Calculated properties

With rev-vdW-DF2, we obtain for the reaction CH3OH* → CH3* + OH* on Ir(111) precovered with 3.1 acac per nm² (1.61 nm² cell, acac: acetylacetonate) (remark: this method missed its lab check on clean surfaces' barriers; the layer has a lower arrangement that the search missed; the search may have missed a lower arrangement of the layer; only an estimate, as no saddle converged) an activation energy (Ea) relative to the adsorbed reactant state of 1.50 eV and a transition-state energy referenced to the vapour-phase reactant of 1.06 eV. Calculations on CH3CH(CH3)OH* → CH3CH(CH3)O* + H* on Ru(0001) precovered with 5.9 CH3/nm² (1.02 nm² cell) with rev-vdW-DF2 (remark: this method missed its lab check on clean surfaces' barriers) yield an activation energy (Ea) relative to the adsorbed reactant state of 0.53 eV and a coverage-induced shift of the transition-state energy from its clean-surface value, both relative to the gas phase of 0.15 eV. Calculations on the reaction MoH2Cp2* → MoH2(cyclo[CCHCHCHCH])(Cp)* + H* on Mo(321) precovered with 6.6 CO per nm² (1.67 nm² cell) with optB88-vdW//rev-vdW-DF2 (remark: the same calculation in rev-vdW-DF2 missed its lab check on clean surfaces' barriers; an adsorbate's ring lies on the surface, and has nearly left its metal; the barrier may be too low, as DFT didn't follow the whole path; DFT didn't follow the whole path) yield an activation energy (Ea) relative to the adsorbed reactant state of 0.72 eV. With optB88-vdW//rev-vdW-DF2, we obtain for the H-transfer step from adsorbed HCO to the Rh(100) surface, HCO* → CO* + H* (remark: the same calculation in rev-vdW-DF2 missed its lab check) an activation energy (Ea) relative to the adsorbed reactant state of 0.56 eV. Calculations on the reaction Ru(EtCp)2* → Ru(cyclo[C(CHCH3)CHCHCHCH])(EtCp)* + H* on Al-terminated RuAl(100) precovered with 1.2 (EtCp) per nm² (1.61 nm² cell) with RPBE//rev-vdW-DF2 (remark: the layer rearranges into a higher form than its reference, and a lower one may exist; the search may have missed a lower arrangement of the layer; the reactant is unbound in this method, so this means little) yield an activation energy (Ea) relative to the adsorbed reactant state of 1.87 eV.